First-principles data

At the r2SCAN meta-GGA level, Cr4 Cu3 Te8 in Imm2, No. 44 shows a plasma frequency ω$_p$ of 2.16 eV, a √⟨v_F²⟩ of 4.49 ×10⁵ m/s, a product of electrical resistivity ρ and carrier mean free path λ of 48.0 ×10⁻¹⁶ Ω m², a plasma frequency along the direction where it is lowest of 2.10 eV, a max. plasma freq. of 2.27 eV and a product of resistivity and electron mean free path along the most favourable axis of 44.1 ×10⁻¹⁶ Ω m².
According to r2SCAN meta-GGA, Ca3Au2Zn3 in Cmcm has a plasma frequency ω$_p$ of 3.54 eV, a √⟨v_F²⟩ of 4.32 ×10⁵ m/s, a product of electrical resistivity ρ and carrier mean free path λ of 18.8 ×10⁻¹⁶ Ω m², a plasma frequency along the direction where it is lowest of 2.27 eV, a max. plasma freq. of 4.19 eV and a product of resistivity and electron mean free path along the most favourable axis of 13.3 ×10⁻¹⁶ Ω m².
At the r2SCAN meta-GGA level, In3 Ir1 in P4$_2$/mnm, No. 136 shows a plasma frequency ω$_p$ of 2.12 eV, a √⟨v_F²⟩ of 4.46 ×10⁵ m/s, a product of electrical resistivity ρ and carrier mean free path λ of 51.2 ×10⁻¹⁶ Ω m², a plasma frequency along the direction where it is lowest of 2.03 eV, a max. plasma freq. of 2.27 eV and a product of resistivity and electron mean free path along the most favourable axis of 43.1 ×10⁻¹⁶ Ω m².
At the r2SCAN meta-GGA level, Ba4 Gd1 O12 Pd3 in C2/m, No. 12 shows a plasma frequency ω$_p$ of 0.67 eV, a √⟨v_F²⟩ of 0.85 ×10⁵ m/s, a product of electrical resistivity ρ and carrier mean free path λ of 101 ×10⁻¹⁶ Ω m², a plasma frequency along the direction where it is lowest of 0.53 eV, a max. plasma freq. of 0.81 eV and a product of resistivity and electron mean free path along the most favourable axis of 69.7 ×10⁻¹⁶ Ω m².
According to r2SCAN meta-GGA, Ca5Pt4Ag in P4/mmm has a plasma frequency ω$_p$ of 4.47 eV, a √⟨v_F²⟩ of 9.54 ×10⁵ m/s, a product of electrical resistivity ρ and carrier mean free path λ of 24.2 ×10⁻¹⁶ Ω m², a plasma frequency along the direction where it is lowest of 3.90 eV, a max. plasma freq. of 4.73 eV and a product of resistivity and electron mean free path along the most favourable axis of 21.8 ×10⁻¹⁶ Ω m².
At the r2SCAN meta-GGA level, S1 Sc6 Se3 Si2 in C2/m, No. 12 shows a plasma frequency ω$_p$ of 3.72 eV, a √⟨v_F²⟩ of 5.65 ×10⁵ m/s, a product of electrical resistivity ρ and carrier mean free path λ of 21.0 ×10⁻¹⁶ Ω m², a plasma frequency along the direction where it is lowest of 3.22 eV, a max. plasma freq. of 3.96 eV and a product of resistivity and electron mean free path along the most favourable axis of 18.3 ×10⁻¹⁶ Ω m².
At the r2SCAN meta-GGA level, Au1 Ca3 Ga3 Sn2 in P$\bar{6}$2m, No. 189 shows a plasma frequency ω$_p$ of 3.17 eV, a √⟨v_F²⟩ of 6.88 ×10⁵ m/s, a product of electrical resistivity ρ and carrier mean free path λ of 34.5 ×10⁻¹⁶ Ω m², a plasma frequency along the direction where it is lowest of 2.97 eV, a max. plasma freq. of 3.54 eV and a product of resistivity and electron mean free path along the most favourable axis of 26.5 ×10⁻¹⁶ Ω m².
At the r2SCAN+rVV10 level, Ba4 P1 Sb1 in P4/mmm, No. 123 shows a plasma frequency ω$_p$ of 2.23 eV, a √⟨v_F²⟩ of 4.06 ×10⁵ m/s, a product of electrical resistivity ρ and carrier mean free path λ of 41.0 ×10⁻¹⁶ Ω m², a plasma frequency along the direction where it is lowest of 2.18 eV, a max. plasma freq. of 2.31 eV and a product of resistivity and electron mean free path along the most favourable axis of 40.2 ×10⁻¹⁶ Ω m².